Calculated properties

Compound; Symmetry; System; Method; Remark; Result
4H-SiC; -; antisite Si on the C sublattice adjacent to F in an interstitial position, h configuration on the C sublattice, M(q = 0) = 1 μ_B, M(q = -1) = 0 μ_B; HISS; one charge is never the lowest (negative U); "total mass-weighted distortion ΔQ (0/-1) 1.55 amu^½ Å; largest atomic displacement between the 0 and -1 charge states 0.22 Å"
alpha-quartz SiO2; P3_221, #154; P dopant on a Si site adjacent to H in an interstitial position, overall spin moment 1 μB when the defect charge is +1, 0 μB when it is 0, metastable arrangement when it is +1; HISS; "one charge is never the lowest (negative U); one vibration describes it poorly; such barriers missed their lab check, and real ones can be far lower"; activation barrier for capture of a hole at charge 0, Marcus model 0.00 eV
a 6-atom Mg cluster on bare β-Si3N4(0001); -; lowest form found, unreacted with the surface; rev-vdW-DF2; "the same calculation in r2SCAN+rVV10 missed its lab check; an atom lies within the surface; the intact adatom is only metastable; the surface is metastable, as it has a lower form; the flat form isn't level"; dissociation energy for loss of one atom as an isolated adatom -0.73 eV
indium zinc oxide (amorphous, 5 In per 1 Zn); -; "O atom (bonded to 3 In; 3.59 Å from the defect) at interstitial H (charge +1; as a hydroxyl; nearest metals Zn at 2.5 Å, Zn at 2.5 Å, In at 2.7 Å, In at 2.7 Å and In at 2.8 Å)"; LAK on r²SCAN geometries; "such values missed their lab check; a learned potential made the glass"; ¹⁷O QCC (C_Q) 4.77 MHz
a-In–Ga–Zn–O with cation ratio In:Ga:Zn = 2:1:1; -; "Zn atom (bonded to 4 O; 3.01 Å from the defect) at interstitial H (charge -1; as H on metal; nearest metals In at 1.8 Å, In at 1.9 Å, Zn at 2.7 Å, Zn at 3.0 Å and In at 3.2 Å)"; LAK on r²SCAN geometries; "such values missed their lab check; a learned potential made the glass; usually not the lowest form at this charge"; ⁶⁷Zn quadrupolar coupling constant C_Q 23.3 MHz
reaction Rh(EtCp)(chd)* → Rh(cyclo[C(CHCH3)CHCHCHCH])(chd)* + H* on Rh(111) precovered with 7.6 CO per nm²; -; 1.57 nm² cell, chd: 1,3-cyclohexadiene; r²SCAN+rVV10//rev-vdW-DF2; "the same calculation in rev-vdW-DF2 missed its lab check on clean surfaces' barriers; any barrier to entering the layer is left out; the slab's lower magnetic state isn't used"; TS energy vs. gas-phase reactant -2.27 eV
cadmium telluride (CdTe); F-43m, #216; sheared along [100] on (001), cell otherwise free to relax; r2SCAN meta-GGA; -; shear modulus G at small strain 20 GPa
C_O-H complex near the amorphous Al2O3/bixbyite In2O3(001) interface; -; 2.5 Å past interface 1 into the bixbyite In2O3; r2SCAN meta-GGA; "one site in one model; includes a wider rearrangement of the stack; the passivant doesn't stay bonded at the defect; its depth differs with its charge; not checked against measurements"; "H binding energy at fixed charge state q = +4 (free-atom reference, positive = bound) 1.90 eV; H binding energy at fixed charge state q = +3 (free-atom reference, positive = bound) 3.98 eV"